CuSeO3·2H2O [P212121] | r2SCAN meta-GGA | specific heat capacity at constant volume c$_V$ (T = 298 K): 0.699 kJ/(kg K)
CeHf3O8 [P-1] | r2SCAN meta-GGA | specific heat capacity at constant volume c$_V$ (T = 298 K): 0.290 kJ/(kg K)
RbKZn2Sb2 [P-3m1] | r2SCAN+rVV10 | specific heat capacity at constant volume c$_V$ (T = 298 K): 0.291 kJ/(kg K)
monoclinic Mg$_4$W$_2$O$_9$ (magnesium tungsten oxide) [No. 15] | r2SCAN+U | specific heat capacity at constant volume c$_V$ (T = 298 K): 0.456 kJ/(kg K)
tetragonal MgZnTe$_2$ (magnesium zinc telluride) [No. 122] | r2SCAN+rVV10 | specific heat capacity at constant volume c$_V$ (T = 298 K): 0.275 kJ/(kg K)
triclinic Li$_2$UMo$_2$O$_{10}$ (lithium uranium molybdenum oxide) [No. 2] | r2SCAN meta-GGA | specific heat capacity at constant volume c$_V$ (T = 298 K): 0.466 kJ/(kg K)
tetragonal Ca1 Cl2 H2 Yb1 [No. 99] | r2SCAN meta-GGA | specific heat capacity at constant volume c$_V$ (T = 298 K): 0.370 kJ/(kg K)
CaZnSi2N4 [I-4] | r2SCAN meta-GGA | specific heat capacity at constant volume c$_V$ (T = 298 K): 0.595 kJ/(kg K)
GdVO4 [P4/nbm] | r2SCAN meta-GGA | specific heat capacity at constant volume c$_V$ (T = 298 K): 0.411 kJ/(kg K)
NaTbO2 [I41/amd] | r2SCAN meta-GGA | specific heat capacity at constant volume c$_V$ (T = 298 K): 0.393 kJ/(kg K)
tetragonal Nb1 O8 Sc1 Si2 [No. 119] | r2SCAN meta-GGA | specific heat capacity at constant volume c$_V$ (T = 298 K): 0.610 kJ/(kg K)
orthorhombic Ba$_3$PtSe$_2$ (barium platinum selenide) [No. 71] | r2SCAN+rVV10 | specific heat capacity at constant volume c$_V$ (T = 298 K): 0.192 kJ/(kg K)
tetragonal HgZnTe$_2$ (mercury zinc telluride) [No. 122] | r2SCAN+rVV10 | specific heat capacity at constant volume c$_V$ (T = 298 K): 0.186 kJ/(kg K)
MgZn2TeO6 [C2/c] | r2SCAN meta-GGA | specific heat capacity at constant volume c$_V$ (T = 298 K): 0.492 kJ/(kg K)
tetragonal Zn$_2$SnSe$_4$ (zinc tin selenide) [No. 121] | r2SCAN+rVV10 | specific heat capacity at constant volume c$_V$ (T = 298 K): 0.294 kJ/(kg K)
orthorhombic In1 N7 P4 [No. 31] | r2SCAN meta-GGA | specific heat capacity at constant volume c$_V$ (T = 298 K): 0.509 kJ/(kg K)
In7S10 [R32] | r2SCAN+rVV10 | specific heat capacity at constant volume c$_V$ (T = 298 K): 0.344 kJ/(kg K)
Ag3Cr(NH3)6(CN)6·2H2O [P-1] | r2SCAN+rVV10 | specific heat capacity at constant volume c$_V$ (T = 298 K): 0.907 kJ/(kg K)
PdRuF6 [R-3] | r2SCAN meta-GGA | specific heat capacity at constant volume c$_V$ (T = 298 K): 0.515 kJ/(kg K)
trigonal Ca1 Ge1 O6 Se1 [No. 163] | r2SCAN meta-GGA | specific heat capacity at constant volume c$_V$ (T = 298 K): 0.544 kJ/(kg K)
tetragonal As2 In1 O8 Sc1 [No. 119] | r2SCAN meta-GGA | specific heat capacity at constant volume c$_V$ (T = 298 K): 0.497 kJ/(kg K)
orthorhombic LiMnO$_2$ | r2SCAN+U | specific heat capacity at constant volume c$_V$ (T = 298 K): 0.812 kJ/(kg K)
MgBe2Te3 [Cc] | r2SCAN+rVV10 | specific heat capacity at constant volume c$_V$ (T = 298 K): 0.308 kJ/(kg K)
rhombohedral CaMnO$_3$ (calcium manganese oxide) [No. 148] | r2SCAN+U | specific heat capacity at constant volume c$_V$ (T = 298 K): 0.651 kJ/(kg K)
rhombohedral Al2 Ca1 O7 Sb2 [No. 155] | r2SCAN meta-GGA | specific heat capacity at constant volume c$_V$ (T = 298 K): 0.487 kJ/(kg K)
rhombohedral Ti$_2$Ru$_3$As$_2$ (titanium ruthenium arsenide) [No. 160] | r2SCAN meta-GGA | specific heat capacity at constant volume c$_V$ (T = 298 K): 0.292 kJ/(kg K)
BaNiNpO6 [C2] | r2SCAN+U | specific heat capacity at constant volume c$_V$ (T = 298 K): 0.340 kJ/(kg K)
cubic Ag4 O4 S1 Te1 [No. 198] | r2SCAN meta-GGA | specific heat capacity at constant volume c$_V$ (T = 298 K): 0.307 kJ/(kg K)
monoclinic Cd2 Mg2 Se3 Te1 [No. 5] | r2SCAN+rVV10 | specific heat capacity at constant volume c$_V$ (T = 298 K): 0.296 kJ/(kg K)
tetragonal BaPd$_2$O$_3$ (barium palladium oxide) [No. 141] | r2SCAN meta-GGA | specific heat capacity at constant volume c$_V$ (T = 298 K): 0.305 kJ/(kg K)
trigonal BaInCrF$_6$ (barium indium chromium fluoride) [No. 156] | r2SCAN+U | specific heat capacity at constant volume c$_V$ (T = 298 K): 0.470 kJ/(kg K)
monoclinic Ge1 O4 Pd1 [No. 12] | r2SCAN+rVV10 | specific heat capacity at constant volume c$_V$ (T = 298 K): 0.425 kJ/(kg K)